Computed values

| crystal | system | functional | remark | E(adsorbed products) − E(separated reactants) [eV] |
|---|---|---|---|---|
| amorphous SiO2 with 4.1 OH per 100 Å² of surface | reaction [C2H3O2]* + Ti(NMe2)4 → NMe2* + [C2H3O2]Ti(NMe2)3 (Ti(NMe2)4 = tetrakis(dimethylamido)titanium) at a full inhibitor layer of acetic acid (bound by AcOH + OH* → C2H3O2* + H2O; 3.4 per nm²), less one molecule per cell,, 1.45 nm² supercell | HSE06-D3(BJ)//r2SCAN+rVV10 | not checked against measurements; one patch of a glass that a learned potential made; the slab has a lower form | -1.23 |